According to HSE, a Si vacancy with added 4 H near the interface of HfO2/SiO2 on Si0.75Ge0.25(001) strained to Si (Si0.75Ge0.25 side, 3.1 Å from interface 1, i.e. the upper (001) face of Si0.75Ge0.25 meeting SiO2) (remark: one site in one model; shallow levels aren't counted) has a stable charge across the gap of Si0.75Ge0.25 of 0.00 e.
At the HSE level, an O vacancy near the interface of SiO2 on Si0.75Ge0.25(110) strained to Si (2.6 Å into the amorphous SiO2 from interface 2, at a site bonded to 2 Si) (remark: one site in one model; shallow levels aren't counted) shows a stable charge across the gap of Si0.75Ge0.25 of 0.00 e.